With r2SCAN+rVV10, we obtain for ordered PbTe0.5Se0.5 [R-3m] a n(Pb 6s) per atom summed over filled states of 1.9, a lead 6s band centre (filled states only, valence band top at zero) of -7.59 eV, a n(Pb 6p) per atom summed over filled states of 1.7, a n(Te 5s) per atom summed over filled states of 1.8, a tellurium 5s band centre (filled states only, valence band top at zero) of -10.76 eV and a n(Te 5p) per atom summed over filled states of 4.4.

With DFT (r2SCAN), we obtain for C2 Ga1 Nb4 S1 [P-6m2] a n(Nb 4d) per atom summed over filled states of 4.1, an occupied Nb 4d band centre relative to E_F of -3.72 eV, a n(Ga 4s) per atom summed over filled states of 1.1, an occupied Ga 4s band centre relative to E_F of -6.48 eV, a n(Ga 4p) per atom summed over filled states of 2.1 and an occupied Ga 4p band centre relative to E_F of -2.86 eV.

With r2SCAN+rVV10, we obtain for Ac2NI2Cl [Ibam] a n(I 5p) per atom summed over filled states of 5.2, an iodine 5p band centre (filled states only, valence band top at zero) of -1.91 eV, a n(Cl 3p) per atom summed over filled states of 5.2 and a chlorine 3p band centre (filled states only, valence band top at zero) of -3.76 eV.

With DFT (r2SCAN), we obtain for Y2Pt4AlSi3 [P-4m2] a n(Si 3p) per atom summed over filled states of 2.9 and an occupied Si 3p band centre relative to E_F of -4.28 eV.

With DFT (r2SCAN), we obtain for Au6Zn5Ga [Cmmm] a n(Au 5d) per atom summed over filled states of 9.7, an occupied Au 5d band centre relative to E_F of -5.25 eV, a n(Zn 3d) per atom summed over filled states of 10, an occupied Zn 3d band centre relative to E_F of -8.01 eV, a n(Ga 4s) per atom summed over filled states of 1.5 and an occupied Ga 4s band centre relative to E_F of -7.05 eV.

Calculations on As1 Cu1 Te2 [Pnma] with r2SCAN+rVV10 yield a n(Te 5s) per atom summed over filled states of 1.8, a tellurium 5s band centre (filled states only, valence band top at zero) of -11.62 eV, a n(Te 5p) per atom summed over filled states of 4.3 and a tellurium 5p band centre (filled states only, valence band top at zero) of -3.28 eV.

With DFT (r2SCAN), we obtain for Pt2Cu3Au2 [C2/m] a n(Pt 5d) per atom summed over filled states of 9.2, an occupied Pt 5d band centre relative to E_F of -2.91 eV, a n(Cu 3d) per atom summed over filled states of 9.8, an occupied Cu 3d band centre relative to E_F of -2.41 eV, a n(Au 5d) per atom summed over filled states of 9.7 and an occupied Au 5d band centre relative to E_F of -4.76 eV.

With r2SCAN+rVV10, we obtain for C12H20ClN5 [P-1] a n(Cl 3p) per atom summed over filled states of 5.1 and a chlorine 3p band centre (filled states only, valence band top at zero) of -3.20 eV.

Calculations on In2 Sc4 Zr1 [P-1] with DFT (r2SCAN) yield a n(Sc 3d) per atom summed over filled states of 1.8, an occupied Sc 3d band centre relative to E_F of -1.09 eV, a n(Zr 4d) per atom summed over filled states of 3.2, an occupied Zr 4d band centre relative to E_F of -1.16 eV, a n(In 5s) per atom summed over filled states of 1.2 and an occupied In 5s band centre relative to E_F of -5.85 eV.

With DFT (r2SCAN), we obtain for Ge3 Ni2 Sr3 [Cmcm] a n(Ni 3d) per atom summed over filled states of 8.9, an occupied Ni 3d band centre relative to E_F of -1.79 eV, a n(Ge 4s) per atom summed over filled states of 1.7, an occupied Ge 4s band centre relative to E_F of -8.28 eV, a n(Ge 4p) per atom summed over filled states of 3.5 and an occupied Ge 4p band centre relative to E_F of -2.17 eV.

Calculations on LaCu2GeN [Cmcm] with DFT (r2SCAN) yield a n(Ge 4s) per atom summed over filled states of 1.5, an occupied Ge 4s band centre relative to E_F of -9.03 eV, a n(Ge 4p) per atom summed over filled states of 3.2, an occupied Ge 4p band centre relative to E_F of -3.12 eV, a n(N 2p) per atom summed over filled states of 4.1 and an occupied N 2p band centre relative to E_F of -2.79 eV.

Calculations on Ge4 Pd3 Rh1 [Pm] with DFT (r2SCAN) yield a n(Ge 4p) per atom summed over filled states of 2.6 and an occupied Ge 4p band centre relative to E_F of -3.90 eV.

With r2SCAN+rVV10, we obtain for K1 S2 Sm1 [R-3m] a n(K 3p) per atom summed over filled states of 6.0, a potassium 3p band centre (filled states only, valence band top at zero) of -12.62 eV, a n(Sm 5d) per atom summed over filled states of 1.8, a n(S 3p) per atom summed over filled states of 4.9 and a sulfur 3p band centre (filled states only, valence band top at zero) of -1.33 eV.

Calculations on Mn3Pt12Al [P4/mmm] with DFT (r2SCAN) yield a n(Mn 3d) per atom summed over filled states of 5.5, an occupied Mn 3d band centre relative to E_F of -2.86 eV, a n(Pt 5d) per atom summed over filled states of 9.0, an occupied Pt 5d band centre relative to E_F of -3.52 eV, a n(Al 3p) per atom summed over filled states of 2.1 and an occupied Al 3p band centre relative to E_F of -5.07 eV.

With r2SCAN+rVV10, we obtain for C25H28N2O12S2 [P1] a n(N 2p) per atom summed over filled states of 3.9, a nitrogen 2p band centre (filled states only, valence band top at zero) of -4.78 eV, a n(S 3p) per atom summed over filled states of 1.5 and a sulfur 3p band centre (filled states only, valence band top at zero) of -7.17 eV.

With DFT (r2SCAN), we obtain for Al1 Cu1 Pt3 [Cmcm] a n(Pt 5d) per atom summed over filled states of 9.1, an occupied Pt 5d band centre relative to E_F of -3.48 eV, a n(Cu 3d) per atom summed over filled states of 9.7, an occupied Cu 3d band centre relative to E_F of -2.66 eV, a n(Al 3p) per atom summed over filled states of 2.2 and an occupied Al 3p band centre relative to E_F of -4.83 eV.